Cu3Au-type MnNi3, Mg on the Mn site (MgMn), Mg doping level: 11.1%
functional: PBEsol+DMFT
long-time d-shell moment in the paramagnet (maximum over sites): 3.332 μB
largest unscreened (instantaneous) d-shell local moment: 3.537 μB

CoPd (P-6m2)
functional: PBEsol+DMFT
long-time d-shell moment in the paramagnet (maximum over sites): 1.767 μB
largest unscreened (instantaneous) d-shell local moment: 1.972 μB

(100) SmRuGe surface (P4/nmm), 4.3 Å slab
functional: PBEsol+DMFT
long-time d-shell moment in the paramagnet (maximum over sites): 0.145 μB
largest unscreened (instantaneous) d-shell local moment: 1.483 μB
effective mass enhancement: 1.093

(100) manganese aluminum surface (Pmma), 8.5 Å slab
functional: PBEsol+DMFT
long-time d-shell moment in the paramagnet (maximum over sites): 2.819 μB
largest unscreened (instantaneous) d-shell local moment: 3.147 μB

HfTiInAl (I4/mmm)
functional: PBEsol+DMFT
long-time d-shell moment in the paramagnet (maximum over sites): 0.290 μB
largest unscreened (instantaneous) d-shell local moment: 1.637 μB
effective mass enhancement: 1.191

TiSn3S7Se (R3m), As on the S site (AsS) (site 3 of 3), on 1 of 14 sublattice sites
functional: PBEsol+DMFT
long-time d-shell moment in the paramagnet (maximum over sites): 0.045 μB
largest unscreened (instantaneous) d-shell local moment: 1.421 μB

Mo2Ge3 (C2/m), neutral Ge vacancy (VGe) (site 3 of 3), cell size N_atoms = 30
functional: PBEsol+DMFT
long-time d-shell moment in the paramagnet (maximum over sites): 0.148 μB
largest unscreened (instantaneous) d-shell local moment: 1.773 μB

CaRu2BGe2 (P4/mmm)
functional: PBEsol+DMFT
long-time d-shell moment in the paramagnet (maximum over sites): 0.075 μB
largest unscreened (instantaneous) d-shell local moment: 1.433 μB

(100) Ir3Co surface (Imm2), 4.0 Å slab
functional: PBEsol+DMFT
long-time d-shell moment in the paramagnet (maximum over sites): 1.255 μB
largest unscreened (instantaneous) d-shell local moment: 1.791 μB
effective mass enhancement: 1.750

CoPt4 (R-3m)
functional: PBEsol+DMFT
long-time d-shell moment in the paramagnet (maximum over sites): 1.386 μB
largest unscreened (instantaneous) d-shell local moment: 1.824 μB
effective mass enhancement: 2.111

FeSeO3F (P21/c)
functional: PBEsol+DMFT
remark: not the ground state
long-time d-shell moment in the paramagnet (maximum over sites): 4.742 μB
largest unscreened (instantaneous) d-shell local moment: 4.766 μB

La3NiAl5 (P31m)
functional: PBEsol+DMFT
long-time d-shell moment in the paramagnet (maximum over sites): 0.046 μB
largest unscreened (instantaneous) d-shell local moment: 1.023 μB

CrRh3 (Pm-3m)
functional: PBEsol+DMFT
long-time d-shell moment in the paramagnet (maximum over sites): 1.622 μB
largest unscreened (instantaneous) d-shell local moment: 2.623 μB

Fe3GaSi2 (P6/mmm), Co substituting for Fe, 16.7% Co
functional: PBEsol+DMFT
long-time d-shell moment in the paramagnet (maximum over sites): 1.005 μB
largest unscreened (instantaneous) d-shell local moment: 1.888 μB

TiSnSe2Te2 (P2/m), neutral interstitial Sn (Sn_i), cell size N_atoms = 24
functional: PBEsol+DMFT
long-time d-shell moment in the paramagnet (maximum over sites): 0.129 μB
largest unscreened (instantaneous) d-shell local moment: 1.513 μB

Zr3CoAl3Sn2 (P31m), neutral Co antisite on the Sn site (CoSn), cell size N_atoms = 27
functional: PBEsol+DMFT
long-time d-shell moment in the paramagnet (maximum over sites): 0.355 μB
largest unscreened (instantaneous) d-shell local moment: 1.512 μB

LTO lanthanum cuprate, S on the O site (SO) (6-fold site), on 1 of 16 sublattice sites
functional: PBEsol+DMFT
long-time d-shell moment in the paramagnet (maximum over sites): 0.503 μB
largest unscreened (instantaneous) d-shell local moment: 0.925 μB

Y2Fe3Al (R-3m)
functional: PBEsol+DMFT
long-time d-shell moment in the paramagnet (maximum over sites): 1.216 μB
largest unscreened (instantaneous) d-shell local moment: 2.105 μB

Zr2Ni12Si7 (P-3), Ge on the Si site (GeSi) (6-fold site), on 1 of 14 sublattice sites
functional: PBEsol+DMFT
long-time d-shell moment in the paramagnet (maximum over sites): 0.062 μB
largest unscreened (instantaneous) d-shell local moment: 0.994 μB

MnCo2NiPt4 (Fmm2)
functional: PBEsol+DMFT
long-time d-shell moment in the paramagnet (maximum over sites): 3.874 μB
largest unscreened (instantaneous) d-shell local moment: 3.992 μB

RhCu2Al3 (P4/mmm), Si substituting for Al (next to 6 Al, 4 Cu and 4 Rh), 1 in 12
functional: PBEsol+DMFT
long-time d-shell moment in the paramagnet (maximum over sites): 0.065 μB
largest unscreened (instantaneous) d-shell local moment: 1.083 μB

Ti6CO2 (P-31m)
functional: PBEsol+DMFT
long-time d-shell moment in the paramagnet (maximum over sites): 0.140 μB
largest unscreened (instantaneous) d-shell local moment: 1.592 μB

VNi3Se4 (P-43m), neutral Ni antisite on the vanadium site (Ni_V), cell size N_atoms = 32
functional: PBEsol+DMFT
long-time d-shell moment in the paramagnet (maximum over sites): 0.239 μB
largest unscreened (instantaneous) d-shell local moment: 1.829 μB

(100) YFeB surface (P4/nmm), 3.5 Å slab
functional: PBEsol+DMFT
long-time d-shell moment in the paramagnet (maximum over sites): 0.362 μB
largest unscreened (instantaneous) d-shell local moment: 1.730 μB
effective mass enhancement: 1.364